Calculated properties

* electron-attachment-induced fragmentation of vapor-phase InF3 into InF2⁻ and neutral F: PBE0-D3(BJ)//ωB97X-D3(BJ) (remark: not checked against measurements) thermodynamic threshold energy at 0 K 1.11 eV